Calculated properties

Formula; Space group; Theory; Highest long-lived on-site d-electron moment in the paramagnetic (PM) phase [μB]; max. instantaneous d moment [μB]
ordered Zr0.75Ti0.25O2; P-43m; PBEsol+DMFT; 0.000; 1.180